Relaxed structures from a DFT study of a 4-layer stack of MoSi2N4 in AbBcBbA BcCaCcB CaAbAaC BcCaCcB stacking; sites lettered from the bottom, anions in capitals

They can include metastable forms, forms that only their symmetry keeps from distorting, and reference structures, such as a clean host or a free molecule. Many lattices were held, and may come from another functional.

A free-standing sheet (4 Mo, 16 N and 8 Si atoms), relaxed in r2SCAN+rVV10:
28
Lattice="2.5036 -1.4454 0 2.5036 1.4454 0 0 0 52" pbc="T T F"
N 0 0 7.62
Si 1.669 0 8.115
N 1.669 0 9.849
Mo 3.338 0 11.096
N 1.669 0 12.342
Si 1.669 0 14.076
N 0 0 14.568
N 1.669 0 17.56
Si 3.338 0 18.053
N 3.338 0 19.787
Mo 0 0 21.033
N 3.338 0 22.279
Si 3.338 0 24.014
N 1.669 0 24.506
N 3.338 0 27.494
Si 0 0 27.987
N 0 0 29.721
Mo 1.669 0 30.967
N 0 0 32.213
Si 0 0 33.947
N 3.338 0 34.44
N 1.669 0 37.432
Si 3.338 0 37.924
N 3.338 0 39.658
Mo 0 0 40.904
N 3.338 0 42.151
Si 3.338 0 43.885
N 1.669 0 44.38

A free-standing sheet (4 Mo, 16 N and 8 Si atoms), relaxed in rev-vdW-DF2:
28
Lattice="2.5144 -1.4517 0 2.5144 1.4517 0 0 0 52" pbc="T T F"
N 0 0 7.545
Si 1.676 0 8.047
N 1.676 0 9.792
Mo 3.353 0 11.038
N 1.676 0 12.284
Si 1.676 0 14.029
N 0 0 14.529
N 1.676 0 17.522
Si 3.353 0 18.023
N 3.353 0 19.768
Mo 0 0 21.014
N 3.353 0 22.26
Si 3.353 0 24.004
N 1.676 0 24.505
N 3.353 0 27.495
Si 0 0 27.996
N 0 0 29.741
Mo 1.676 0 30.987
N 0 0 32.232
Si 0 0 33.977
N 3.353 0 34.478
N 1.676 0 37.471
Si 3.353 0 37.971
N 3.353 0 39.716
Mo 0 0 40.962
N 3.353 0 42.208
Si 3.353 0 43.952
N 1.676 0 44.454

A free-standing sheet (4 Mo, 16 N and 8 Si atoms), relaxed in optB86b-vdW:
28
Lattice="2.5139 -1.4514 0 2.5139 1.4514 0 0 0 52" pbc="T T F"
N 0 0 7.543
Si 1.676 0 8.047
N 1.676 0 9.793
Mo 3.352 0 11.039
N 1.676 0 12.285
Si 1.676 0 14.03
N 0 0 14.533
N 1.676 0 17.519
Si 3.352 0 18.023
N 3.352 0 19.768
Mo 0 0 21.014
N 3.352 0 22.26
Si 3.352 0 24.005
N 1.676 0 24.508
N 3.352 0 27.492
Si 0 0 27.996
N 0 0 29.741
Mo 1.676 0 30.987
N 0 0 32.233
Si 0 0 33.978
N 3.352 0 34.482
N 1.676 0 37.467
Si 3.352 0 37.97
N 3.352 0 39.715
Mo 0 0 40.961
N 3.352 0 42.207
Si 3.352 0 43.953
N 1.676 0 44.457

A free-standing sheet (4 Mo, 16 N and 8 Si atoms), relaxed in LDA:
28
Lattice="2.4929 -1.4392 0 2.4929 1.4392 0 0 0 52" pbc="T T F"
N 0 0 7.673
Si 1.662 0 8.168
N 1.662 0 9.901
Mo 3.324 0 11.131
N 1.662 0 12.362
Si 1.662 0 14.095
N 0 0 14.588
N 1.662 0 17.587
Si 3.324 0 18.081
N 3.324 0 19.814
Mo 0 0 21.045
N 3.324 0 22.276
Si 3.324 0 24.008
N 1.662 0 24.501
N 3.324 0 27.498
Si 0 0 27.992
N 0 0 29.725
Mo 1.662 0 30.955
N 0 0 32.186
Si 0 0 33.919
N 3.324 0 34.413
N 1.662 0 37.412
Si 3.324 0 37.905
N 3.324 0 39.638
Mo 0 0 40.869
N 3.324 0 42.099
Si 3.324 0 43.832
N 1.662 0 44.327
